Computed values

Crystal  Space group  Functional  Result
Y$_2$RhB$_6$  No. 55  r²SCAN  Drude plasma frequency 2.27 eV; rms electron group velocity at E$_F$ 2.33 ×10⁵ m/s; ρ$_{0λ}$ product 24.8 ×10⁻¹⁶ Ω m²; ħω_p,min 2.01 eV; ω$_p$,max 2.53 eV; ρ × λ (best axis) 20.9 ×10⁻¹⁶ Ω m²
Ca2Al  I4/mmm  r²SCAN  ε$_2$ at 3 eV excluding the intraband (Drude) term 6.2; ε$_2$ at 5 eV excluding the intraband (Drude) term 2.4